First-principles data

Ag3Cu2 [P4/nmm], (101) surface, 5.6 Å film / DFT-PBEsol / vacuum work function 4.57 eV
Sn2CdZnS2Cl4 [C2/m] / DSH / calculated energy band gap 3.60 eV
L12-ordered Pt3Co, substitutional Ta on the Co site (Ta_Co), 1 of 8 replaced / r²SCAN+rVV10 (remark: doubtful: it includes the strain energy of another functional's geometry) / substitutional energy -2.68 eV
HfZrBi [Pnma], Pb substituting for Bi, 1 in 8 / DFT-HSE06 / substitutional energy 0.49 eV